When orthorhombic cadmium mercury zinc sulfide CdHg₂Zn₂S₅ in Imm2 (-1.5% biaxial strain in the (010) plane) is calculated with DFT (PBE), the mean electron effective mass is 0.08 m_e.